First-principles data

Crystal, Space group, Functional, Formation energy [eV per atom]
Pd8Sb2S, C2/m, r²SCAN, -0.33
Sc6Pd2Si, #189, r²SCAN, -0.59
Mg4Zn3, R-3, r²SCAN, -0.05
KNaZnH4, #11, r²SCAN, -0.28
SnBi2Sb, R-3m, r2SCAN+rVV10, 0.07
PdClF3, P1, r2SCAN+rVV10, -1.16
ScTi2Al3, #74, r²SCAN, -0.43
Y2Ni2In, #127, r²SCAN, -0.50
MgZn5Al, #62, r²SCAN, -0.03
Fe4RhPd4, #139, r²SCAN, -0.09
Ba3SmRhO6, R-3c, r²SCAN, -2.72
CuAu3Zn, #15, r²SCAN, -0.13
Hf3TaMn8, P1, r²SCAN, -0.14
Ti4C2SbAs, #187, r²SCAN, -0.90
TiPd, #123, r²SCAN, -0.55
RbNaMoO4, P21/m, r²SCAN, -2.20
Ta5Nb2W, Pbam, r²SCAN, 0.03
Sr3Ni2Cu2P4, P-3m1, r²SCAN, -0.86
BaPd3Ge2, #191, r²SCAN, -0.62
BaYCu2O5, #123, r²SCAN, -2.12
SrPdNpSe3, #11, r2SCAN+rVV10, -1.60
YNiPb, Pnma, r²SCAN, -0.50
MnRh5Pt6, Immm, r²SCAN, -0.15
Cs2CeU2Se6, #12, r2SCAN+rVV10, -1.76